Simulation summary

Compound	Symmetry	System	Theory	Result
MnCu2Ga	Fm-3m	(110) surface, 6.2 Å film	DFT (PBEsol)	density of states within about 0.2 eV of the Fermi energy 0.433 states/eV per atom; largest on-site spin moment 3.678 μB
Ga4Rh5Fe(101) surface	#123	11.7 Å thick	DFT (r2SCAN)	density of states within about 0.2 eV of the Fermi energy 0.321 states/eV per atom; spin polarization around the Fermi energy -10.82 %; largest on-site spin moment 3.462 μB